Cs₂GeCl₅I (#107) by r²SCAN -> directional harmonic mean hole mass ⟨1/m_h*⟩⁻¹ 1.165 m0
ordered Ba₂Sn₀.₅Si₀.₅S₄ (#6) by r2SCAN+SOC (remark: doubtful) -> directional harmonic mean hole mass ⟨1/m_h*⟩⁻¹ 0.640 m0
SrSnSeTe (#25) by LAK -> directional harmonic mean hole mass ⟨1/m_h*⟩⁻¹ 0.118 m0
Ba3B2Hf3O12 (P-62m) by PBEsol (remark: doubtful) -> directional harmonic mean hole mass ⟨1/m_h*⟩⁻¹ 2.653 m0